First-principles data

Fe4AlSi3 (Im-3m, cubic) was studied in r2SCAN meta-GGA, where its elastic shear modulus equals 169 GPa and its modulus of elasticity in tension equals 418 GPa.
HfTiO2S2 (P21) was studied in r²SCAN+rVV10, where its E_form equals -2.6 eV per atom.
Within r²SCAN+D4, Hg3S2O7 (C2) is found to have an atomic volume of 18 Å^3/atom.
Within optB86b-vdW, W2SiSe2S4 (P-3m1, trigonal) is found to have an E_form of -0.7 eV per atom.
Within r2SCAN meta-GGA, the (102) surface of Pd2Pt8As3Se5 (P1, triclinic) is found to have a specific surface energy of 1.0 J/m2.
Within r2SCAN meta-GGA, FeSi2 (Cmce, orthorhombic) is found to have a r2SCAN Boltzmann-transport lattice thermal conductivity κl along the best-conducting direction at 300 K of 27.23 W/(m K).
Mo3C2 (Pmn21, orthorhombic) was studied in r2SCAN meta-GGA, where its magnetization M equals 0.0 μB per atom.
Within DFT (PBEsol), LaRu2Be6 (Cmmm, orthorhombic) is found to have an E_form of -0.1 eV per atom.